Calculated properties

formula  space group  case  method  remark  result
aqueous half-reaction [Sb(OH)5(H2O)] + 2 H⁺ + 2 e⁻ ⇌ [Sb(OH)3] + 3 H2O  -  -  PBE0-D3(BJ)/SMD//B3LYP-D4 with 12 explicit outer waters  the method's mean absolute error on like measurements is 0.19 V  standard electrode potential vs SHE 0.64 V
gaseous AlH(tBu)  -  name: (tert-butyl)hydridoaluminium  CCSD(T)//ωB97X-D3(BJ)  not checked against measurements  vertical ionization energy 7.04 eV; vertical electron affinity 0.84 eV; EA_adiab 1.20 eV; anion VDE 1.43 eV
RuSi  Pm-3m  Ru on Si's site paired with one Si vacancy  DFT (PBEsol)  the same calculation in r2SCAN missed its lab check on diffusion in compounds  effective energy of formation of the defect at 300 °C, stoichiometric crystal 5.00 eV
gas-phase reaction YCl2(OtBu) → YCl2 + OtBu  -  -  a collision-limit estimate on PBE0-D3(BJ)  not checked against measurements  common logarithm of an upper bound on the high-pressure-limit rate constant in s⁻¹ at 200 °C -34.8; common logarithm of an upper bound on the high-pressure-limit rate constant in s⁻¹ at 300 °C -25.4; common logarithm of an upper bound on the high-pressure-limit rate constant in s⁻¹ at 400 °C -18.9
Se-site CH2 substitutional in a freestanding trigonal-prismatic (2H) WSe2 monolayer  -  -  dielectric-dependent range-separated hybrid r2SCAN  -  q at E_F = E_VBM + E_g/2 0.00 e; largest stable q (signed) 0.00 e; most negative thermodynamically stable charge -1 e
aqueous cleavage of the Si-O bond of SiF3-OSO2OH (a cluster model of SiO2 in sulfuric acid) by F⁻  -  plus 3 explicit H2O, etchant conc. 1 M, proceeding associatively on a path other than the lowest found  PBE0-D3(BJ)/SMD//B3LYP-D4  this method missed its lab check  Gibbs energy of activation at 25 °C taken as the largest increase from the reactants or any preceding minimum 23.1 kJ mol⁻¹
RhSi  #198  0.2 atomic percent excess rhodium  RPBE + transition-state theory with r2SCAN vibrations  the same calculation in r2SCAN missed its lab check on diffusion in compounds; a lower path may exist  -d ln D/d(1/k_BT) at 300 °C, D being the net-transport (not tracer) diffusivity of Rh 0.59 eV; log10 D_Rh (cm²/s) at 100 °C, net transport, not tracer -17.8; log10 D_Rh (cm²/s) at 300 °C, net transport, not tracer -14.7; log10 D_Rh (cm²/s) at 400 °C, net transport, not tracer -13.9
Cu2O  #224  Na at an interstitial site  HSE06 hybrid DFT  this charge state isn't settled  distance between Na and its nearest neighbor O in the -1 charge state 2.24 Å
(010) surface of non-polar orthorhombic (Pbcn) HfO2  -  with water at a chemical potential of -1.0 eV from a free molecule's energy at 0 K, lowest termination found  r2SCAN+rVV10  not checked against measurements  surface energy 1.74 J/m²; water coverage 0 H2O per nm²
clean TiN(100)  -  O atom (bonded to O, and to Ti of the surface; one of 2 alike) of intact adsorbed O3, areal coverage of 0.86 per square nanometer  r2SCAN+rVV10  at best metastable, as a reacted form is lower  O-O bond distance 1.43 Å; O–Ti bond length to the surface 1.88 Å; perpendicular height above the outermost heavy atom of the adsorbate-free substrate 2.0 Å
CH2CHNH* dissociation to CH2CHN* + H* on the NiAl(110) surface exposing both Al and Ni  -  -  RPBE//rev-vdW-DF2  -  E_a from the adsorbed reactant 0.90 eV
amorphous indium gallium zinc oxide with an atomic ratio of In:Ga:Zn = 5:1:3  -  O atom (bonded to 3 In; 2.81 Å from the defect) at an O vacancy holding one H (charge +1; as H on metal; the missing O was bonded to 3 In and 1 Zn; nearest metals Zn at 1.8 Å, In at 2.2 Å, In at 2.3 Å, In at 2.5 Å and In at 3.6 Å)  LAK on r2SCAN geometries  such values missed their lab check; a learned potential made the glass  ¹⁷O quadrupolar coupling constant C_Q 4.46 MHz
Zr–O cleavage reaction Zr(OH)3–OSi(OH)3 + HF + H3O⁺ in water (zirconium silicate cluster model)  -  extra explicit H2O: 3, etchant: 1 mol/L, preassociated, pathway: metal binds incoming ligand first  ωB97M-V/SMD//B3LYP-D4  this method missed its lab check; the change with temperature is unreliable; the metal has fewer neighbors than in many solids, so may react far more easily than its film; the metal may hold too few waters; ωB97M-V's barriers on metals are below measured ones; forms with a further bridge, which can be much lower, were left out  Gibbs energy of activation at 80 °C taken as the largest increase from the reactants or any preceding minimum 67.2 kJ mol⁻¹; log10 of the Eyring rate constant per bond (s⁻¹) at 80 °C and 1 M preassociated etchant 2.9
dissociative electron capture by gaseous SiHF2I to give SiHFI⁻ and atomic fluorine  -  -  B2GP-PLYP-D3(BJ)//ωB97X-D3(BJ)  not checked against measurements  thermochemical threshold at 0 K 4.32 eV
wurtzite-type Al0.67Sc0.33N with lanthanum substituted on 8.33% of the cation sites  -  (0001) film, ε_xx = ε_yy = 0%, single SQS cell (Al28Sc16La4N48)  r2SCAN meta-GGA  not checked against measurements  static dielectric constant in the c-plane, strain-clamped 11.30; static dielectric constant parallel to c at constant strain, ε_∥^S 15.14
bare molybdenum(110)  -  Mo(CO)6 adsorbed on a full inhibitor layer of HCOOH (bound by HCOOH → CHO2* + ½ H2; 7.2 per nm²), less one molecule per cell,, lateral cell area: 1.54 nm²  r2SCAN+rVV10  not checked against measurements  adsorption energy for molecular (undissociated) adsorption, negative if favourable -0.92 eV